First-principles data

Q: What does HSE06 hybrid DFT give for Cr2OSBr2 in Pmmn (at 0.5 GPa)?
A: The net moment is 1.00 μB per atom.

Q: What does BLYP give for CrAu3 in P63/mmc (spins 90° spiral)?
A: The net moment is 0.00 μB per atom.

Q: What does r2SCAN meta-GGA give for rhombohedral TiTaCo3Ni intermetallic in R3m (remark: doubtful)?
A: The net moment is 0.48 μB per atom.

Task: estimate the HSE06 hybrid DFT result for tetragonal C2Cr2N3Ti3 in I4mm (lattice parameters set to Zr3Cr2C2N3 values).
Answer: net moment 0.56 μB per atom